First-principles data

[PBEsol] B4Al2N3P3 (space group C222) (remark: without LO-TO splitting): maximum zone-center phonon frequency (no LO-TO splitting) = 870 1/cm
[HSE06] CsNaMg2Sb2 (space group P-3m1): wavenumber of the lowest-lying optical phonon at the Brillouin zone centre (negative if imaginary) = 45.55 1/cm
[r2SCAN+SOC] BaPdSn3 (space group Fmm2): density of states within about 0.4 eV of the Fermi energy = 0.376 states/eV per atom
[r2SCAN] V4Nb3 (space group I4/mmm): density of states within about 0.2 eV of the Fermi energy = 1.610 states/eV per atom
[HSEsol] Li4RaSb2 (space group R-3m), biaxial ε∥ = -0.5%, (0001) plane (remark: without LO-TO splitting): maximum zone-center phonon frequency (no LO-TO splitting) = 376 1/cm
[HSE06] RhPt2 (space group P-3m1): calculated band gap = 0.00 eV
[HISS] PbSn (space group Pmna): V/N = 37.5 Å³/atom
[PBEsol] Y2Cu2Te (space group P-6m2): V/N = 22.4 Å³/atom
[r2SCAN] MgNi2Al (space group Fm-3m): electrical resistivity at 300 K = 4.7 μΩ cm
[HSE06+D3(BJ)] Sb2SnSe5 (space group P1), (001) in-plane biaxial strain of -2.4%, no out-of-plane cell relaxation: calculated minimum direct band gap = 2.199 eV
[PBEsol] AgAuHgSiSeTe3 (space group P1) (remark: without LO-TO splitting): maximum zone-center phonon frequency (no LO-TO splitting) = 381 1/cm
[HSE06+D3] CS2 (space group Cmce), at 6 GPa: calculated band gap = 2.86 eV
[HSE06] Nb4W (space group I4/m): V/N = 17.4 Å³/atom
[vdW-DF3-opt2] ordered Mg0.75Cd0.25Te0.75S0.25 (space group R3m): average electron effective mass = 0.17 m_e
[AM05] Mg5Y (space group Cmmm), +2.4% shear strain between [001] and [100]: density of states within about 0.2 eV of the Fermi energy = 0.605 states/eV per atom
[r2SCAN+D3(BJ)] CoAsO4 (space group C2/m): wavenumber of the lowest-lying optical phonon at the Brillouin zone centre (negative if imaginary) = 242.0 1/cm
[PBEsol] IrPtAl2 (space group P4/mmm): density of states within about 0.2 eV of the Fermi energy = 0.207 states/eV per atom, mean Fermi velocity ⟨vF⟩ = 10.18 10⁵ m/s, G_Hill = 104.5 GPa, polycrystalline Young's modulus (Hill) = 271.6 GPa, elastic stiffness coefficient c11 = 344.9 GPa, elastic stiffness coefficient c12 = 171.5 GPa
[PET-OMAD-S (machine-learned potential)] Be5CdTe6 (space group P31m) (remark: without LO-TO splitting): maximum zone-center phonon frequency (no LO-TO splitting) = 481 1/cm
[LDA] Ti2IrPtGe2 (space group P-4m2): V/N = 16.8 Å³/atom
[HSE12s] AlCd (space group P-6m2), 3/3 SL (remark: doubtful: differences from other cells or methods may come from unequal k-meshes, smearings or other settings): density of states within about 0.4 eV of the Fermi energy = 0.312 states/eV per atom
[WC] Cu2CoI4 (space group I-42m) (remark: doubtful: it includes the strain energy of another functional's geometry): formation enthalpy = -0.24 eV per atom
[PBEsol] TiTa2NbC4 (space group P4/mmm): bulk modulus B0 = 321 GPa
[PET-OMat-S (machine-learned potential)] NbPt4 (space group I4/m): bulk modulus B0 = 245 GPa
[PBEsol] Rb2SrPb2Se4 (space group C2/m): average electron effective mass = 0.30 m_e